Calculated properties

amorphous indium gallium zinc oxide (In:Ga:Zn = 3:1:1 in atomic ratio) with interstitial hydrogen, 168-atom sample no. 8; HSE06 (relaxed in HSE06) + transition-state theory with r2SCAN prefactors (remark: a learned potential made the glass; the activation energy is too high, to judge by measurements); log10 of the diffusivity's Arrhenius prefactor in cm²/s (charge +1, 100 to 400 °C) -0.3